DFT results

## Sn₄SSe₆Te [P3m1, No. 156], under uniaxial strain of +4.5% in the [112̄0] direction
OFR2 results
density of states within about 0.4 eV of the Fermi level: 0.146 states/eV per atom

## Pd₂PtNi₃ [R3̄m, No. 166]
DFT-LDA results
density of states within about 0.4 eV of the Fermi level: 1.602 states/eV per atom
spin polarisation near the Fermi level: -53.10 %
largest spin moment on one atom: 0.777 μB

## Co₇NiGe₄ [C2/m, No. 12]
HSE03 results
density of states within about 0.4 eV of the Fermi level: 0.233 states/eV per atom
spin polarisation near the Fermi level: -0.04 %
largest spin moment on one atom: 1.796 μB

## Y₃Cu₄As₄ [Immm, No. 71]
hybrid DFT (HSE06) results
density of states within about 0.4 eV of the Fermi level: 0.321 states/eV per atom